Simulation summary

Formula	Case	Theory	Remark	Result
amorphous InGaZnO4 of low density (5.53 g/cm³)	O atom (neighbours Ga at 1.81 Å (which has 5 O), Zn at 1.93 Å (4 O), Zn at 1.96 Å (4 O); 3.48 Å from the defect) at an O vacancy holding one H (charge +1; as H on metal; the missing O was bonded to 1 Ga and 3 Zn; nearest metals Ga at 1.9 Å, Zn at 2.1 Å, Zn at 2.7 Å, Zn at 3.3 Å and Zn at 3.4 Å)	LAK on r²SCAN geometries	such values missed their lab check; a learned potential made the glass	C_Q(¹⁷O) -3.20 MHz; quadrupole asymmetry parameter η 0.82
vacant O site in amorphous Ga–Zn oxide (Ga:Zn = 1:5)	150-atom sample no. 6	HISS	a learned potential made the glass; not checked against measurements; corrected for the glass's own relaxation	defect level +2/0 below EC (positive = below the CBM), with each charge state at its minimum-energy site 0.20 eV